With our DFT code (r²SCAN), we obtain for beryllium-doped GaP containing 40 mol% GaAs, with a dopant concentration of 10^19.9 cm⁻³, grown at 1000 °C and anion share 0.4 a log₁₀ of the free-hole density nh in cm⁻³ of 19.90, a common logarithm of the compensating charge per cubic centimetre of 15.25, a log₁₀ of the solubility C_sol in cm⁻³ of 20.45 and a supersaturation in energy terms of -0.304 eV.

With our DFT code (r²SCAN), we obtain for 4H-SiC, doped with 10^16.5 cm⁻³ Al, grown at 2175 °C with anion share 0.7 a log₁₀ of the free-hole density nh in cm⁻³ of 16.35, a common logarithm of the compensating charge per cubic centimetre of 13.98 and a supersaturation in energy terms of -2.65 eV.

With HSE (33% exact exchange) defect energies in mass action, we obtain for zinc-doped GaAs with a dopant concentration of 10^18.2 cm⁻³, annealed at 475 °C after growth at 640 °C, an anion share of 0.4 and a hydrogen partial pressure of 10^−1 bar a log₁₀ of the free-hole density nh in cm⁻³ of 18.14 and a supersaturation in energy terms of -0.484 eV.

With HSE06 defect energies with mass action, we obtain for niobium-doped WSe₂ containing 30 mol% WS₂, with a dopant concentration of 10^19.2 cm⁻³, grown at 650 °C and anion share 0.7 a log₁₀ of the free-hole density nh in cm⁻³ of 18.26 and a supersaturation in energy terms of -0.599 eV.

With HSE06 defect energies with mass action, we obtain for WSe2, doped with 10^20.7 cm⁻³ Ta, grown at 900 °C with anion share 0.6 a log₁₀ of the free-hole density nh in cm⁻³ of 20.70, a log₁₀ of the solubility C_sol in cm⁻³ of 20.84 and a supersaturation in energy terms of -0.0855 eV.

With VASP (PBEsol with hybrid band edges), we obtain for SnSe with 10^19.3 sodium dopant atoms per cubic centimetre, synthesized at 300 °C with the anion share set to 1 a log₁₀ of the free-hole density nh in cm⁻³ of 19.30, a common logarithm of the compensating charge per cubic centimetre of 13.35 and a supersaturation in energy terms of -0.0295 eV.

With our DFT code (r²SCAN), we obtain for GaP with 25% InP, doped with 10^19.3 cm⁻³ Be, grown at 1000 °C with anion share 0.5 and 10^−1 bar of hydrogen, annealed at 475 °C a log₁₀ of the free-hole density nh in cm⁻³ of 19.30, a common logarithm of the compensating charge per cubic centimetre of 14.12, a log₁₀ of the solubility C_sol in cm⁻³ of 19.97 and a supersaturation in energy terms of -0.347 eV.

Calculations on ZnSe, doped with 10^17 cm⁻³ Li, grown at 700 °C with anion share 1 with our DFT code (r²SCAN) yield a log₁₀ of the free-hole density nh in cm⁻³ of 17.16, a log₁₀ of the solubility C_sol in cm⁻³ of 19.89 and a supersaturation in energy terms of -0.984 eV.